Relaxed structures from a DFT study of interstitial H near the interface of Al2O3 on Al0.25Ga0.75N(0001)

They can include metastable forms and reference structures, such as a clean host or a free molecule. Learned potentials proposed many of the starting structures, and made any amorphous part.

A periodic cell (Al71Ga56H5N75O79, charge -1), relaxed in r2SCAN:
286
Lattice="11.4785 0 0 -0.4415 11.47 0 -0.3357 -0.4538 23.5157" pbc="T T T"
N 3.498 0.885 0.008
N 5.579 3.173 0.027
N 7.824 5.49 0.038
N 0.804 10.118 0.034
N 2.544 3.984 0.09
N 10.948 4.797 0.096
N 0.353 1.695 0.205
N 8.729 2.398 0.158
N 4.699 6.289 0.209
N 1.73 7.083 0.244
N 6.924 8.59 0.19
N 6.54 0.158 0.324
N 10.042 7.846 0.301
N 3.945 9.321 0.264
N 9.117 10.917 0.337
Al 5.179 1.454 0.729
Ga 2.183 2.178 0.723
Ga 7.349 3.717 0.69
Ga 10.479 3.027 0.781
Ga 4.321 4.458 0.769
Ga 1.234 5.245 0.772
Ga 9.555 6 0.786
Ga 6.53 6.761 0.788
Ga 0.359 8.372 0.82
Ga 2.565 10.625 0.764
Ga 10.958 11.351 0.813
Al 8.29 0.718 0.894
Al 3.46 7.564 0.872
Ga 8.68 9.078 0.925
Al 5.665 9.828 0.875
N 5.176 1.389 2.673
N 2.16 2.151 2.697
N 10.521 3.016 2.728
N 7.389 3.712 2.686
N 4.332 4.479 2.726
N 1.304 5.239 2.681
N 9.526 5.997 2.7
N 6.489 6.799 2.74
N 0.409 8.403 2.721
N 2.567 10.678 2.721
N 8.244 0.682 2.77
N 3.337 7.543 2.756
N 8.746 9.066 2.837
N 5.657 9.883 2.758
N 10.943 11.403 2.754
Al 6.505 0.177 3.342
Al 3.45 0.928 3.337
Ga 5.643 3.186 3.324
Ga 2.563 3.959 3.326
Ga 7.803 5.498 3.345
Ga 3.85 9.337 3.35
Ga 0.356 1.73 3.354
Ga 8.752 2.487 3.356
Ga 10.979 4.872 3.411
Ga 4.712 6.29 3.354
Al 1.526 7.003 3.419
Ga 10.152 7.731 3.416
Ga 6.966 8.571 3.409
Ga 0.811 10.146 3.381
Ga 9.169 10.874 3.395
H -0.071 6.539 4.026
N 6.52 0.18 5.246
N 3.407 0.896 5.259
N 0.315 1.715 5.322
N 8.78 2.473 5.322
N 5.647 3.213 5.287
N 2.544 3.977 5.294
N 7.816 5.544 5.311
N 4.805 6.311 5.318
N 1.714 7.049 5.339
N 3.844 9.392 5.308
N 0.827 10.124 5.341
N 10.92 4.668 5.398
N 10.007 7.869 5.39
N 6.983 8.565 5.367
N 9.168 10.846 5.356
Ga 8.283 0.683 5.923
Ga 5.176 1.43 5.902
Ga 2.097 2.195 5.94
Ga 7.421 3.737 5.915
Ga 4.317 4.508 5.886
Ga 9.619 6.03 5.921
Al 6.537 6.804 5.907
Ga 3.452 7.586 5.931
Ga 0.346 8.317 5.94
Al 8.722 9.099 5.945
Ga 5.631 9.869 5.912
Al 2.55 10.629 5.923
Ga -0.086 -0.089 5.956
Al 10.502 2.94 5.961
Ga 1.217 5.261 5.952
N 4.274 4.495 7.836
N 6.539 6.807 7.803
N 8.746 9.107 7.848
N 2.57 10.606 7.831
N -0.055 -0.054 7.925
N 8.285 0.707 7.892
N 5.163 1.445 7.859
N 2.061 2.227 7.929
N 10.498 2.891 7.88
N 7.443 3.699 7.878
N 1.258 5.222 7.944
N 9.62 6.012 7.876
N 3.449 7.627 7.894
N 0.352 8.317 7.901
N 5.586 9.878 7.87
Ga 5.632 3.237 8.437
Ga 4.766 6.297 8.417
Ga 6.96 8.619 8.445
Ga 6.505 0.192 8.502
Ga 3.398 0.921 8.508
Al 0.335 1.684 8.544
Al 8.749 2.446 8.469
Al 2.577 3.968 8.479
Ga 10.91 4.715 8.499
Ga 7.846 5.524 8.468
Ga 1.687 7.053 8.502
Ga 10.058 7.796 8.502
Al 3.861 9.381 8.477
Ga 0.811 10.094 8.536
Ga 9.196 10.889 8.504
N 4.773 6.276 10.341
N 8.778 2.464 10.357
N 5.608 3.269 10.38
N 2.66 3.977 10.395
N 7.815 5.535 10.423
N 6.939 8.696 10.384
N 3.859 9.417 10.378
N 6.464 0.204 10.47
N 3.372 0.889 10.485
N 0.308 1.679 10.5
N 10.879 4.694 10.482
N 1.698 7.029 10.487
N 10.064 7.759 10.458
N 0.855 10.046 10.509
N 9.217 10.886 10.456
Ga 7.408 3.715 10.919
Ga 1.238 5.199 10.883
Ga 5.127 1.513 11.028
Al 10.462 2.929 11.043
Al 4.387 4.56 10.987
Ga 6.507 6.862 10.961
Ga 3.499 7.597 10.972
Ga 8.75 9.106 10.999
Al 5.599 9.907 10.994
Ga 8.281 0.683 11.07
Ga 2.089 2.228 11.064
Ga 0.343 8.255 11.14
Al 2.556 10.6 11.115
Ga -0.057 -0.184 11.186
Ga 9.546 6.007 11.169
H 8.305 0.69 12.604
O 1.17 4.987 12.718
O 6.603 7.332 12.731
O 5.347 9.902 12.736
O 7.341 3.366 12.756
O 4.745 4.761 12.751
O 3.879 7.477 12.78
O 9.069 8.958 12.826
O 4.741 2.021 12.854
O 10.413 2.97 12.873
O 2.597 10.784 12.914
O 1.877 2.42 12.99
O 9.01 6.103 13.009
O 0.237 7.875 13.05
O -0.242 10.724 12.993
Al 5.696 3.386 13.627
Al 8.163 7.64 13.556
Al 8.768 2.845 13.746
Al 0.522 3.56 13.665
Al 5.328 8.285 13.697
Al 3.992 6.029 13.801
Al 0.84 6.37 13.779
Al 4.176 10.728 13.835
Al 10.578 9.187 13.946
Al 3.324 2.167 13.989
Al 1.146 11.156 14.186
O 8.692 1.277 14.625
O -0.359 5.348 14.595
O 2.409 6.168 14.652
O 5.55 0.396 14.821
O 4.148 3.541 14.844
Al 9.339 5.698 14.795
O 6.97 8.556 14.756
O 5.106 6.766 14.92
O 4.248 9.298 14.868
O 3.1 0.694 15.003
O 9.607 7.597 14.987
O 0.442 0.803 15.053
O 6.687 2.908 15.09
O 9.032 3.945 15.053
O 0.757 9.651 15.123
O 9.48 10.189 15.119
Al 10.172 0.442 15.255
Al 7.049 1.083 15.441
O 0.87 3.353 15.398
O 7.527 5.844 15.521
Al 8.008 9.539 15.847
Al 6.515 7.228 16.011
Al 7.502 4.133 16.183
Al -0.11 4.738 16.328
Al 4.514 0.755 16.361
Al 2.357 6.352 16.421
O 7.271 11.006 16.413
Al 0.56 1.925 16.55
Al 4.354 3.865 16.587
Al 4.034 9.027 16.56
O 2.517 8.1 16.73
O 10.312 1.278 16.777
O 9.75 5.688 16.812
Al 0.994 9.117 16.774
O 0.74 6.144 16.874
Al 9.655 7.471 16.908
O 6.156 1.337 17.043
O 7.991 8.161 16.979
O 3.821 2.27 17.135
O 5.935 4.423 17.229
O 5.317 7.945 17.22
O 3.268 5.115 17.284
O 10.809 8.782 17.296
O 3.96 10.659 17.295
O -0.2 3.404 17.542
O 8.493 3.698 17.663
Al 7.167 0.287 17.939
O 1.51 1.313 17.979
Al 9.616 2.381 17.951
O 1.573 9.809 18.358
Al 9.08 5.245 18.554
O 8.491 1.108 18.653
Al 3.296 2.238 18.827
O 9.726 7.121 18.855
Al 5.07 7.581 18.943
Al 10.273 9.205 18.977
Al 1.523 -0.082 19.094
Al 5.892 4.549 19.058
O 5.902 10.706 19.093
O 2.113 3.588 19.2
Al 2.928 5.222 19.241
O 3.743 8.729 19.248
O 8.674 10.02 19.19
Al 4.087 10.566 19.218
O -0.633 10.919 19.18
Al 0.282 3.364 19.329
O 4.649 5.918 19.288
O 1.69 6.562 19.35
O 3.409 0.522 19.456
O 10.564 2.058 19.477
O 4.801 3.185 19.522
O 10.649 4.844 19.47
Al 1.948 8.367 19.523
Al 9.848 0.389 19.568
O 7.531 5.126 19.566
Al -0.18 6.572 19.684
Al 7.108 9.602 19.728
O 6.495 8.011 19.804
O 0.123 8.426 19.942
O 1.587 -0.336 21.003
O 6.718 1.989 21.215
O 0.546 3.531 21.202
O 3.043 5.037 21.161
O 3.982 10.521 21.189
O 9.291 0.521 21.291
O 2.048 8.594 21.338
O 3.407 2.196 21.4
Al 5.231 2.846 21.429
O 5.781 4.677 21.401
O 10.807 6.282 21.438
O 8.93 3.762 21.456
Al 7.581 5.044 21.516
O 7.233 9.674 21.497
Al 3.185 0.372 21.554
O 8.012 6.841 21.591
O 4.817 7.553 21.593
O 10.014 9.199 21.595
Al 0.472 9.53 21.62
Al 2.241 3.547 21.738
Al 10.588 4.46 21.715
Al 8.334 2.035 21.78
Al 6.621 7.989 21.767
Al 4.458 5.809 21.864
Al 3.666 8.916 21.92
Al 9.623 7.459 22
Al 8.744 10.391 22.039
H 0.002 1.227 22.699
H 1.376 6.656 22.739
H 6.238 -0.318 22.814

A periodic cell (Al71Ga56H5N75O79, charge -1), relaxed in r2SCAN:
286
Lattice="11.4785 0 0 -0.4415 11.47 0 -0.3357 -0.4538 23.5157" pbc="T T T"
N 3.489 0.883 0.022
N 5.57 3.191 0.031
N 7.852 5.481 0.03
N 8.726 2.397 0.147
N 2.528 3.998 0.132
N 10.946 4.788 0.117
N 0.8 10.088 0.068
N 0.355 1.676 0.207
N 4.703 6.294 0.173
N 1.706 7.074 0.24
N 6.91 8.594 0.156
N 3.943 9.328 0.229
N 6.538 0.194 0.27
N 10.024 7.843 0.33
N 9.107 10.914 0.337
Al 5.172 1.469 0.73
Ga 2.181 2.175 0.74
Ga 7.349 3.719 0.687
Ga 6.542 6.753 0.75
Ga 10.474 3 0.758
Ga 4.322 4.485 0.789
Ga 1.216 5.254 0.813
Ga 9.564 5.996 0.813
Al 3.459 7.57 0.813
Al 5.663 9.864 0.821
Ga 2.573 10.612 0.788
Ga 10.952 11.329 0.822
Al 8.28 0.72 0.881
Ga 0.342 8.348 0.86
Ga 8.636 9.082 0.926
N 5.163 1.421 2.67
N 2.153 2.165 2.711
N 10.515 2.962 2.71
N 7.4 3.709 2.684
N 4.318 4.531 2.742
N 6.575 6.736 2.662
N 3.306 7.536 2.663
N 5.676 9.991 2.665
N 2.571 10.645 2.741
N 8.247 0.692 2.759
N 1.225 5.29 2.762
N 9.62 6.002 2.765
N 0.36 8.304 2.798
N 8.667 9.075 2.838
N 10.942 11.359 2.762
Al 6.501 0.21 3.325
Al 3.446 0.916 3.339
Ga 5.625 3.221 3.321
Ga 2.561 3.985 3.345
Ga 7.838 5.487 3.344
Ga 0.364 1.688 3.357
Ga 8.735 2.47 3.357
Ga 10.948 4.738 3.384
Ga 4.771 6.398 3.377
Al 1.655 7.04 3.364
Ga 10.03 7.812 3.386
Ga 6.813 8.551 3.434
Ga 3.956 9.283 3.379
Ga 0.823 10.105 3.399
Ga 9.142 10.868 3.394
H 5.185 8.1 3.997
N 6.516 0.174 5.238
N 3.396 0.902 5.263
N 0.306 1.721 5.32
N 8.779 2.475 5.321
N 5.642 3.204 5.287
N 2.534 3.971 5.304
N 10.923 4.703 5.349
N 7.806 5.543 5.31
N 1.664 7.035 5.273
N 10.037 7.836 5.344
N 4.783 6.269 5.364
N 7.026 8.57 5.42
N 3.803 9.417 5.358
N 0.814 10.129 5.353
N 9.169 10.841 5.354
Ga 8.276 0.675 5.923
Ga 5.173 1.421 5.9
Ga 2.091 2.193 5.944
Al 10.499 2.956 5.949
Ga 7.408 3.734 5.915
Ga 4.312 4.488 5.903
Ga 1.222 5.257 5.947
Ga 9.598 6.026 5.918
Al 6.523 6.811 5.916
Ga 3.437 7.584 5.915
Ga 0.349 8.324 5.934
Al 8.746 9.088 5.946
Ga 5.627 9.853 5.916
Al 2.531 10.646 5.941
Ga 11.38 -0.082 5.959
N 6.535 6.801 7.812
N 8.766 9.1 7.849
N 2.555 10.615 7.848
N -0.062 -0.05 7.927
N 8.282 0.704 7.891
N 5.158 1.441 7.86
N 2.053 2.227 7.932
N 10.496 2.902 7.866
N 7.437 3.697 7.877
N 4.265 4.481 7.853
N 1.25 5.224 7.933
N 9.617 6.01 7.868
N 3.43 7.62 7.882
N 0.349 8.314 7.893
N 5.584 9.876 7.879
Ga 5.627 3.229 8.443
Ga 4.755 6.292 8.409
Ga 6.965 8.617 8.434
Ga 6.5 0.188 8.504
Ga 3.392 0.925 8.516
Al 0.329 1.687 8.543
Al 8.746 2.446 8.463
Al 2.569 3.966 8.484
Ga 10.906 4.718 8.503
Ga 7.839 5.52 8.469
Ga 1.68 7.052 8.507
Ga 10.061 7.79 8.51
Al 3.851 9.379 8.469
Ga 0.802 10.095 8.541
Ga 9.194 10.886 8.506
N 4.767 6.276 10.337
N 8.776 2.465 10.352
N 5.604 3.267 10.385
N 2.65 3.978 10.398
N 7.813 5.532 10.423
N 6.939 8.694 10.379
N 3.852 9.414 10.374
N 6.459 0.204 10.473
N 3.366 0.891 10.493
N 0.302 1.681 10.499
N 10.875 4.694 10.482
N 1.692 7.028 10.489
N 10.063 7.755 10.462
N 0.847 10.044 10.512
N 9.212 10.884 10.457
Ga 7.405 3.713 10.919
Ga 1.233 5.199 10.889
Ga 5.123 1.512 11.034
Al 10.457 2.928 11.045
Al 4.383 4.561 10.983
Ga 6.503 6.863 10.954
Ga 3.495 7.595 10.971
Ga 8.746 9.104 10.999
Al 5.595 9.903 10.987
Ga 8.277 0.683 11.068
Ga 2.082 2.228 11.068
Ga 0.339 8.255 11.147
Al 2.552 10.598 11.115
Ga -0.063 -0.184 11.187
Ga 9.54 6.005 11.174
H 8.307 0.699 12.603
O 4.74 4.761 12.748
O 1.164 4.989 12.722
O 6.599 7.33 12.728
O 5.343 9.896 12.732
O 7.337 3.365 12.757
O 3.872 7.474 12.78
O 9.066 8.956 12.826
O 4.734 2.024 12.859
O 10.407 2.972 12.874
O 2.594 10.784 12.917
O 1.869 2.423 12.992
O 9.005 6.101 13.012
O -0.247 10.725 12.995
O 0.233 7.875 13.055
Al 5.69 3.39 13.627
Al 8.158 7.638 13.555
Al 8.762 2.845 13.747
Al 0.514 3.562 13.669
Al 5.323 8.279 13.695
Al 3.986 6.026 13.801
Al 0.834 6.37 13.784
Al 4.175 10.722 13.83
Al 10.572 9.19 13.947
Al 3.316 2.173 13.992
Al 1.14 11.161 14.188
O 8.683 1.277 14.627
O -0.365 5.343 14.596
O 2.403 6.17 14.654
O 5.539 0.394 14.82
O 4.139 3.551 14.844
Al 9.332 5.696 14.799
O 6.964 8.553 14.756
O 5.101 6.763 14.919
O 4.246 9.296 14.868
O 3.086 0.703 15.008
O 9.6 7.595 14.989
O 0.43 0.805 15.052
O 6.676 2.909 15.092
O 9.024 3.943 15.055
O 0.751 9.656 15.125
O 9.472 10.189 15.12
Al 10.162 0.442 15.258
Al 7.038 1.084 15.439
O 0.865 3.352 15.402
O 7.52 5.842 15.526
Al 8 9.538 15.846
Al 6.507 7.226 16.013
Al 7.494 4.131 16.187
Al -0.114 4.736 16.331
Al 4.502 0.756 16.358
Al 2.353 6.354 16.422
O 7.262 11.006 16.412
Al 0.552 1.923 16.551
Al 4.35 3.869 16.589
Al 4.028 9.028 16.561
O 2.51 8.103 16.731
O 10.305 1.273 16.782
O 9.746 5.687 16.811
Al 0.988 9.12 16.774
O 0.736 6.143 16.873
Al 9.648 7.47 16.909
O 6.146 1.337 17.042
O 7.984 8.162 16.98
O 3.814 2.274 17.133
O 5.93 4.421 17.238
O 5.306 7.941 17.221
O 3.266 5.12 17.287
O 10.804 8.781 17.296
O 3.947 10.661 17.295
O -0.211 3.402 17.544
O 8.489 3.696 17.664
Al 7.16 0.29 17.937
O 1.503 1.311 17.978
Al 9.611 2.381 17.953
O 1.563 9.808 18.362
Al 9.078 5.245 18.553
O 8.483 1.109 18.655
Al 3.278 2.24 18.82
O 9.72 7.116 18.853
Al 5.06 7.58 18.947
Al 10.273 9.207 18.974
Al 1.519 -0.081 19.102
Al 5.886 4.544 19.07
O 5.895 10.704 19.087
O 2.099 3.588 19.189
Al 2.916 5.218 19.242
O 3.734 8.732 19.249
O 8.675 10.021 19.182
Al 4.077 10.572 19.218
O -0.635 10.92 19.186
Al 0.275 3.365 19.333
O 4.639 5.916 19.3
O 1.681 6.561 19.354
O 3.391 0.528 19.46
O 10.559 2.058 19.48
O 4.784 3.183 19.529
O 10.647 4.846 19.474
Al 1.936 8.366 19.521
Al 9.843 0.388 19.566
O 7.531 5.121 19.566
Al -0.19 6.572 19.691
Al 7.108 9.599 19.712
O 6.499 8.006 19.788
O 0.111 8.422 19.945
O 1.576 -0.342 21.021
O 6.709 1.992 21.216
O 0.545 3.531 21.214
O 3.034 5.027 21.161
O 3.972 10.531 21.179
O 9.286 0.517 21.29
O 2.039 8.591 21.334
O 3.392 2.2 21.425
Al 5.221 2.849 21.436
O 5.789 4.676 21.391
O 8.939 3.754 21.452
Al 7.593 5.039 21.511
O 10.799 6.28 21.452
O 7.235 9.672 21.478
Al 3.172 0.373 21.568
O 8.014 6.84 21.587
O 4.811 7.557 21.562
O 10.014 9.194 21.615
Al 0.468 9.519 21.64
Al 10.587 4.456 21.729
Al 6.619 7.989 21.745
Al 8.329 2.032 21.771
Al 2.232 3.553 21.773
Al 4.459 5.81 21.833
Al 3.662 8.92 21.895
Al 9.616 7.456 22.023
Al 8.738 10.387 22.038
H 0.016 1.195 22.701
H 1.297 6.629 22.737
H 6.237 -0.234 22.761

A periodic cell (Al71Ga56H5N75O79, net moment 1 μB), relaxed in r2SCAN:
286
Lattice="11.4785 0 0 -0.4415 11.47 0 -0.3357 -0.4538 23.5157" pbc="T T T"
N 3.487 0.887 0.001
N 7.866 5.477 0.038
N 8.717 2.392 0.133
N 2.498 3.98 0.075
N 10.944 4.789 0.1
N 0.792 10.09 0.051
N 0.343 1.676 0.182
N 1.694 7.077 0.218
N 6.926 8.609 0.158
N 3.943 9.355 0.215
N 6.537 0.155 0.304
N 4.703 6.286 0.292
N 10.027 7.843 0.317
N 9.109 10.922 0.32
Al 5.173 1.436 0.715
Ga 2.161 2.163 0.711
Ga 10.468 3.001 0.74
Ga 7.353 3.709 0.674
Ga 4.288 4.35 0.675
Ga 6.637 6.786 0.712
Al 3.404 7.641 0.747
Ga 2.55 10.635 0.749
Ga 1.211 5.247 0.785
Ga 9.584 5.994 0.808
Ga 0.334 8.358 0.845
Al 5.66 9.836 0.845
Ga 10.949 11.338 0.802
Al 8.28 0.718 0.874
Ga 8.67 9.103 0.898
Ga 4.728 6.252 2.627
N 5.167 1.382 2.661
N 2.142 2.161 2.688
N 10.508 2.966 2.694
N 7.388 3.724 2.675
N 4.291 4.418 2.65
N 1.236 5.302 2.74
N 6.545 6.8 2.688
N 3.354 7.582 2.651
N 5.651 9.882 2.734
N 2.545 10.664 2.712
N 10.939 11.366 2.744
N 8.231 0.68 2.752
N 9.601 6.009 2.762
N 0.385 8.301 2.786
N 8.711 9.087 2.814
Al 6.497 0.176 3.337
Al 3.436 0.928 3.33
Ga 5.641 3.177 3.316
Ga 2.527 3.965 3.338
Ga 3.863 9.365 3.342
Ga 0.355 1.692 3.352
Ga 8.73 2.471 3.352
Ga 10.943 4.74 3.377
Ga 7.826 5.489 3.365
Al 1.669 7.038 3.368
Ga 10.059 7.803 3.385
Ga 6.941 8.58 3.411
Ga 0.8 10.112 3.394
Ga 9.156 10.89 3.394
H 4.827 6.407 4.539
N 6.519 0.17 5.237
N 3.404 0.895 5.249
N 0.309 1.721 5.311
N 8.78 2.477 5.312
N 5.643 3.214 5.273
N 2.547 3.977 5.289
N 10.931 4.703 5.338
N 7.808 5.547 5.319
N 1.67 7.036 5.268
N 10.032 7.837 5.336
N 3.836 9.381 5.294
N 0.825 10.125 5.342
N 9.169 10.838 5.346
N 6.99 8.556 5.362
N 4.803 6.329 5.55
Ga 8.283 0.68 5.93
Ga 5.175 1.421 5.905
Ga 2.093 2.187 5.947
Ga 7.415 3.731 5.928
Ga 4.308 4.458 5.931
Ga 9.615 6.022 5.928
Ga 0.341 8.328 5.942
Al 8.739 9.091 5.938
Ga 5.63 9.865 5.927
Al 2.547 10.636 5.926
Ga 11.387 -0.082 5.964
Al 10.503 2.956 5.951
Ga 1.224 5.253 5.958
Al 6.594 6.823 5.99
Ga 3.38 7.623 5.983
N 8.756 9.1 7.834
N 2.571 10.607 7.828
N -0.055 -0.05 7.923
N 8.286 0.706 7.889
N 5.163 1.446 7.856
N 2.059 2.23 7.927
N 10.499 2.903 7.862
N 7.442 3.7 7.881
N 4.272 4.49 7.86
N 1.258 5.226 7.933
N 9.624 6.01 7.871
N 6.553 6.812 7.853
N 3.425 7.632 7.914
N 0.349 8.315 7.892
N 5.585 9.874 7.874
Ga 4.762 6.301 8.44
Ga 6.505 0.194 8.511
Ga 3.397 0.923 8.517
Al 0.332 1.689 8.548
Al 8.752 2.446 8.472
Ga 5.635 3.231 8.459
Al 2.572 3.967 8.498
Ga 10.913 4.716 8.515
Ga 7.856 5.516 8.498
Ga 1.67 7.052 8.535
Ga 10.059 7.793 8.518
Ga 6.971 8.631 8.47
Al 3.857 9.388 8.498
Ga 0.81 10.096 8.544
Ga 9.199 10.887 8.508
N 8.781 2.464 10.357
N 5.609 3.27 10.393
N 2.657 3.979 10.406
N 7.819 5.532 10.441
N 4.77 6.281 10.354
N 6.942 8.702 10.399
N 3.859 9.42 10.39
N 6.465 0.206 10.474
N 3.371 0.89 10.489
N 0.306 1.683 10.499
N 10.88 4.694 10.489
N 1.692 7.029 10.505
N 10.064 7.76 10.466
N 0.854 10.046 10.512
N 9.218 10.884 10.455
Ga 7.412 3.712 10.932
Ga 1.237 5.198 10.905
Ga 5.126 1.513 11.041
Al 4.386 4.562 10.999
Ga 6.509 6.863 10.973
Ga 3.495 7.6 10.989
Ga 8.753 9.11 11.014
Al 5.601 9.912 11.005
Ga 8.284 0.683 11.073
Ga 2.086 2.227 11.072
Al 10.462 2.929 11.053
Al 2.554 10.603 11.125
Ga -0.057 -0.181 11.192
Ga 9.548 6.008 11.189
Ga 0.34 8.26 11.16
H 8.314 0.689 12.608
O 1.168 4.988 12.736
O 6.6 7.335 12.741
O 5.348 9.902 12.744
O 7.343 3.363 12.765
O 4.749 4.767 12.758
O 3.873 7.477 12.793
O 9.068 8.963 12.838
O 4.736 2.026 12.861
O 10.413 2.973 12.881
O 2.595 10.792 12.922
O 1.871 2.418 12.996
O 9.006 6.108 13.021
O -0.244 10.729 13
O 0.233 7.881 13.065
Al 5.694 3.391 13.63
Al 8.159 7.646 13.566
Al 0.522 3.556 13.674
Al 5.323 8.284 13.704
Al 8.77 2.849 13.753
Al 3.987 6.027 13.814
Al 0.837 6.376 13.792
Al 4.175 10.729 13.834
Al 3.319 2.171 13.993
Al 10.576 9.196 13.956
Al 1.143 11.165 14.194
O 8.688 1.282 14.633
O -0.363 5.362 14.612
O 2.403 6.172 14.669
O 5.541 0.398 14.823
O 4.136 3.553 14.843
Al 9.335 5.704 14.802
O 6.963 8.56 14.765
O 5.1 6.768 14.932
O 4.239 9.3 14.868
O 3.091 0.704 15.013
O 9.597 7.603 14.998
O 0.437 0.81 15.064
O 6.678 2.913 15.095
O 9.029 3.95 15.061
O 0.757 9.66 15.132
O 9.477 10.194 15.131
Al 10.167 0.447 15.263
Al 7.04 1.089 15.439
O 0.865 3.36 15.409
O 7.525 5.851 15.53
Al 8.001 9.546 15.851
Al 6.51 7.233 16.016
Al 7.497 4.138 16.179
Al -0.115 4.746 16.336
Al 4.504 0.759 16.356
Al 2.349 6.353 16.435
O 7.261 11.014 16.413
Al 0.553 1.934 16.555
Al 4.342 3.871 16.582
Al 4.027 9.031 16.555
O 10.31 1.281 16.788
O 9.744 5.694 16.825
O 2.513 8.101 16.75
Al 0.991 9.122 16.779
O 0.736 6.142 16.905
Al 9.645 7.478 16.909
O 6.14 1.345 17.043
O 7.983 8.172 16.992
O 3.81 2.278 17.132
O 5.924 4.432 17.217
O 5.308 7.953 17.225
O 3.261 5.115 17.302
O 10.81 8.778 17.302
O 3.946 10.662 17.297
O -0.21 3.413 17.551
O 8.479 3.705 17.67
Al 7.154 0.297 17.934
O 1.508 1.339 18.004
Al 9.601 2.387 17.951
O 1.572 9.815 18.366
Al 9.072 5.252 18.553
O 8.478 1.111 18.652
Al 3.257 2.237 18.808
O 9.717 7.126 18.869
Al 5.06 7.581 18.939
Al 5.883 4.551 19.028
Al 10.27 9.205 18.974
Al 1.516 -0.078 19.101
O 5.894 10.707 19.083
O 2.104 3.598 19.239
Al 2.927 5.229 19.247
O 8.675 10.022 19.192
Al 4.079 10.576 19.206
O -0.636 10.921 19.177
Al 0.266 3.363 19.33
O 4.648 5.919 19.301
O 3.742 8.731 19.281
O 1.688 6.563 19.369
O 3.395 0.531 19.463
O 10.548 2.061 19.477
O 4.787 3.201 19.522
O 10.633 4.846 19.491
Al 1.94 8.369 19.521
Al 9.842 0.389 19.553
O 7.512 5.127 19.569
Al -0.185 6.575 19.684
Al 7.103 9.606 19.707
O 6.482 8.014 19.806
O 0.118 8.43 19.947
O 1.578 -0.34 21.014
O 6.718 1.992 21.179
O 0.523 3.519 21.205
O 3.041 5.047 21.195
O 3.989 10.543 21.176
O 9.291 0.522 21.28
O 2.043 8.595 21.34
O 3.401 2.203 21.409
Al 5.227 2.84 21.387
O 8.924 3.76 21.45
Al 3.178 0.38 21.538
O 5.779 4.677 21.451
Al 7.583 5.038 21.492
O 10.811 6.287 21.451
O 7.227 9.68 21.479
O 8.008 6.838 21.593
O 4.813 7.538 21.617
O 10.009 9.193 21.607
Al 0.464 9.52 21.619
Al 8.33 2.031 21.748
Al 2.218 3.545 21.706
Al 10.576 4.463 21.699
Al 6.62 7.995 21.729
Al 4.462 5.802 21.889
Al 3.672 8.933 21.865
Al 9.618 7.456 22.004
Al 8.739 10.393 22.017
H 0 1.198 22.675
H 1.273 6.633 22.715
H 6.231 -0.315 22.793
N 5.259 2.688 23.509
